DFT results

compound	system	theory	remark	atoms-in-molecules (AIM) charge on O in the ground state [e]
adsorbate-free hexagonal La2O3(0001)	surface O atom (bonded to 3 La, and to N of the adsorbate; 0.6 Å above the adsorbate-free surface's top heavy atom) beside reacted NF3 (split into NO (with O from the slab, on La and O) and 3 × F (on La)), coverage 0.83 per nm²	r²SCAN on r²SCAN+rVV10 geometries	other products may be lower	-0.83